DFT results

Task: estimate the DFT (r2SCAN) result for an O vacancy holding one H (charge 0; as H on metal; the missing O was bonded to 2 In and 1 Ga; nearest metals Ga at 1.7 Å, In at 2.3 Å, In at 3.3 Å, Ga at 3.5 Å and Zn at 3.7 Å) in melt-quenched amorphous InGaZnO4 (quench rate 270 K/ps) (remark: not checked against measurements; a learned potential made the glass; this form is never the stable one in HSE06).
Answer: second-moment width √M2 of the full In, Ga and H ESR hyperfine envelope 729.2 mT, residual In, Ga and H hyperfine-induced ESR width without the dominant nucleus (SD of the full spectrum about its centre) 10.7 mT and effective fraction of the ~170-atom cell over which the spin is delocalised (participation ratio) 0.024

Q: What does HSE06 on r²SCAN geometries give for an O vacancy holding two H (charge +1; as two H on metals; the missing O was bonded to 4 In and 1 Zn; nearest metals Zn at 1.9 Å, In at 2.4 Å, In at 2.6 Å, In at 2.8 Å and In at 2.8 Å) in amorphous In-Zn mixed oxide with a molar In-to-Zn ratio of 5:1 (remark: not checked against measurements; a learned potential made the glass; the structure isn't a minimum in HSE06; this form is never the stable one in HSE06)?
A: The second-moment width √M2 of the full In, Ga and H ESR hyperfine envelope is 35.8 mT, the residual In, Ga and H hyperfine-induced ESR width without the dominant nucleus (SD of the full spectrum about its centre) is 22.9 mT and the effective fraction of the ~170-atom cell over which the spin is delocalised (participation ratio) is 0.051.

Task: estimate the DFT (r2SCAN) result for an O vacancy (charge +1; the missing O was bonded to 3 Ga; nearest metals Ga at 1.6 Å, Ga at 1.9 Å, Ga at 2.3 Å, Ga at 3.0 Å and Ga at 3.7 Å) in amorphous-phase Ga2O3 (remark: not checked against measurements; a learned potential made the glass; this form is never the stable one in HSE06).
Answer: second-moment width √M2 of the full In, Ga and H ESR hyperfine envelope 83.2 mT, residual In, Ga and H hyperfine-induced ESR width without the dominant nucleus (SD of the full spectrum about its centre) 14.9 mT and effective fraction of the ~180-atom cell over which the spin is delocalised (participation ratio) 0.034

Task: estimate the LAK on r²SCAN geometries result for interstitial H (charge 0; with a neutral H atom or a hole on O) in amorphous InGaZnO_x (In/Ga/Zn molar ratio 1/3/6) (remark: not checked against measurements; a learned potential made the glass; such forms are almost never the stable ones; some sites aren't minima in HSE06; most sites ionize in HSE06).
Answer: standard deviation of the full EPR spectrum due to In, Ga and H hyperfine coupling, averaged over 11 sites 14.7 mT, standard deviation σ of the entire electron paramagnetic resonance spectrum due to indium, gallium and hydrogen hyperfine splittings, smallest of 11 sites 6.5 mT, SD of the complete ESR hyperfine pattern from In, Ga and H (maximum of 11 sites) 23.2 mT and SD (1σ) of the rms width of the whole EPR hyperfine pattern (In, Ga and H nuclei, 11 sites) 5.3 mT

Task: estimate the DFT (r2SCAN) result for an O vacancy (charge +1; the missing O was bonded to 2 Ga and 2 Zn; nearest metals Ga at 1.8 Å, Ga at 2.0 Å, Zn at 2.5 Å, Zn at 2.5 Å and Zn at 2.8 Å) in amorphous Ga-Zn mixed oxide with a molar Ga-to-Zn ratio of 2:1 (remark: not checked against measurements; a learned potential made the glass; this form is never the stable one in HSE06).
Answer: second-moment width √M2 of the full In, Ga and H ESR hyperfine envelope 55.6 mT, residual In, Ga and H hyperfine-induced ESR width without the dominant nucleus (SD of the full spectrum about its centre) 32.9 mT and effective fraction of the ~170-atom cell over which the spin is delocalised (participation ratio) 0.057

Q: What does HSE06 on r²SCAN geometries give for an O vacancy (charge +1; the missing O was bonded to 1 In, 1 Ga and 1 Zn; nearest metals Ga at 1.6 Å, In at 2.3 Å, Zn at 2.6 Å, Ga at 3.4 Å and Zn at 3.5 Å) in amorphous InGaZnO_x (In/Ga/Zn molar ratio 2/1/1) (remark: not checked against measurements; a learned potential made the glass; this form is never the stable one in HSE06)?
A: The second-moment width √M2 of the full In, Ga and H ESR hyperfine envelope is 79.8 mT, the residual In, Ga and H hyperfine-induced ESR width without the dominant nucleus (SD of the full spectrum about its centre) is 27.6 mT and the effective fraction of the ~170-atom cell over which the spin is delocalised (participation ratio) is 0.032.

Task: estimate the LAK on r²SCAN geometries result for interstitial H (charge 0; as H on metal; nearest metals Zn at 1.7 Å, Zn at 1.7 Å, Ga at 2.7 Å, Zn at 3.1 Å and In at 3.2 Å) in amorphous InGaZnO_x (In/Ga/Zn molar ratio 1/1/2) (remark: not checked against measurements; a learned potential made the glass; the structure isn't a minimum in HSE06; this form is never the stable one in HSE06).
Answer: second-moment width √M2 of the full In, Ga and H ESR hyperfine envelope 12.2 mT, residual In, Ga and H hyperfine-induced ESR width without the dominant nucleus (SD of the full spectrum about its centre) 7.2 mT and effective fraction of the ~160-atom cell over which the spin is delocalised (participation ratio) 0.055

Q: What does LAK on r²SCAN geometries give for an O vacancy (charge +1; the missing O was bonded to 2 In and 1 Zn; nearest metals In at 2.1 Å, In at 2.3 Å, Zn at 2.3 Å, In at 3.0 Å and In at 3.2 Å) in amorphous InGaZnO_x (In/Ga/Zn molar ratio 2/1/3) (remark: not checked against measurements; a learned potential made the glass; this form is never the stable one in HSE06)?
A: The second-moment width √M2 of the full In, Ga and H ESR hyperfine envelope is 343.7 mT, the residual In, Ga and H hyperfine-induced ESR width without the dominant nucleus (SD of the full spectrum about its centre) is 15.8 mT and the effective fraction of the ~160-atom cell over which the spin is delocalised (participation ratio) is 0.048.

Task: estimate the HSE06 on r²SCAN geometries result for an O vacancy holding one H (charge 0; with one electron trapped on metals) in amorphous InGaZnO_x (In/Ga/Zn molar ratio 1/3/2) (remark: not checked against measurements; a learned potential made the glass; such forms are almost never the stable ones; some sites may ionize in a larger cell).
Answer: standard deviation of the full EPR spectrum due to In, Ga and H hyperfine coupling, averaged over 18 sites 144.8 mT, standard deviation σ of the entire electron paramagnetic resonance spectrum due to indium, gallium and hydrogen hyperfine splittings, smallest of 18 sites 50.6 mT, SD of the complete ESR hyperfine pattern from In, Ga and H (maximum of 18 sites) 492.1 mT and SD (1σ) of the rms width of the whole EPR hyperfine pattern (In, Ga and H nuclei, 18 sites) 110.4 mT

Q: What does LAK on r²SCAN geometries give for an O vacancy holding one H (charge 0; as H on metal; the missing O was bonded to 3 Ga; nearest metals Ga at 1.8 Å, Ga at 2.0 Å, Ga at 2.1 Å, Ga at 3.2 Å and Ga at 3.4 Å) in amorphous Ga-Zn mixed oxide with a molar Ga-to-Zn ratio of 5:1 (remark: not checked against measurements; a learned potential made the glass; it may ionize in a larger cell; this form is never the stable one in HSE06)?
A: The second-moment width √M2 of the full In, Ga and H ESR hyperfine envelope is 190.5 mT, the residual In, Ga and H hyperfine-induced ESR width without the dominant nucleus (SD of the full spectrum about its centre) is 11.1 mT and the effective fraction of the ~170-atom cell over which the spin is delocalised (participation ratio) is 0.021.

Q: What does HSE06 on r²SCAN geometries give for an O vacancy (charge +1; the missing O was bonded to 1 In, 1 Ga and 1 Zn; nearest metals Ga at 1.8 Å, Zn at 1.9 Å, In at 2.4 Å, Zn at 3.3 Å and Zn at 3.4 Å) in amorphous InGaZnO_x (In/Ga/Zn molar ratio 2/1/2) (remark: not checked against measurements; a learned potential made the glass; this form is never the stable one in HSE06)?
A: The second-moment width √M2 of the full In, Ga and H ESR hyperfine envelope is 31.2 mT, the residual In, Ga and H hyperfine-induced ESR width without the dominant nucleus (SD of the full spectrum about its centre) is 7.1 mT and the effective fraction of the ~160-atom cell over which the spin is delocalised (participation ratio) is 0.051.

Q: What does HSE06 on r²SCAN geometries give for an O vacancy (charge +1; the missing O was bonded to 1 In and 2 Ga; nearest metals Ga at 1.8 Å, Ga at 2.3 Å, In at 3.3 Å, In at 3.3 Å and Ga at 3.5 Å) in amorphous InGaZnO_x (In/Ga/Zn molar ratio 1/2/1) (remark: not checked against measurements; a learned potential made the glass; this form is never the stable one in HSE06)?
A: The second-moment width √M2 of the full In, Ga and H ESR hyperfine envelope is 147.4 mT, the residual In, Ga and H hyperfine-induced ESR width without the dominant nucleus (SD of the full spectrum about its centre) is 5.2 mT and the effective fraction of the ~170-atom cell over which the spin is delocalised (participation ratio) is 0.017.

Task: estimate the HSE06 on r²SCAN geometries result for an O vacancy (charge +1; the missing O was bonded to 4 Zn; nearest metals Zn at 1.8 Å, Zn at 1.9 Å, Zn at 2.0 Å, Zn at 2.4 Å and Zn at 3.1 Å) in amorphous Ga-Zn mixed oxide with a molar Ga-to-Zn ratio of 1:5 (remark: not checked against measurements; a learned potential made the glass; this form is never the stable one in HSE06).
Answer: second-moment width √M2 of the full In, Ga and H ESR hyperfine envelope 1.4 mT, residual In, Ga and H hyperfine-induced ESR width without the dominant nucleus (SD of the full spectrum about its centre) 1.2 mT and effective fraction of the ~150-atom cell over which the spin is delocalised (participation ratio) 0.054

Q: What does DFT (r2SCAN) give for an O vacancy (charge +1; the missing O was bonded to 3 In and 1 Ga; nearest metals Ga at 1.8 Å, In at 2.3 Å, In at 2.6 Å, In at 2.7 Å and Ga at 3.6 Å) in amorphous In-Ga mixed oxide with a molar In-to-Ga ratio of 1:1 (remark: not checked against measurements; a learned potential made the glass; this form is never the stable one in HSE06)?
A: The second-moment width √M2 of the full In, Ga and H ESR hyperfine envelope is 98.2 mT, the residual In, Ga and H hyperfine-induced ESR width without the dominant nucleus (SD of the full spectrum about its centre) is 24.3 mT and the effective fraction of the ~180-atom cell over which the spin is delocalised (participation ratio) is 0.034.

Q: What does HSE06 on r²SCAN geometries give for an O vacancy (charge +1; the missing O was bonded to 1 In and 2 Ga; nearest metals Ga at 1.8 Å, In at 2.0 Å, Ga at 2.5 Å, Ga at 3.4 Å and Ga at 3.5 Å) in amorphous In-Ga mixed oxide with a molar In-to-Ga ratio of 1:5 (remark: not checked against measurements; a learned potential made the glass)?
A: The second-moment width √M2 of the full In, Ga and H ESR hyperfine envelope is 427.9 mT, the residual In, Ga and H hyperfine-induced ESR width without the dominant nucleus (SD of the full spectrum about its centre) is 21.5 mT and the effective fraction of the ~180-atom cell over which the spin is delocalised (participation ratio) is 0.033.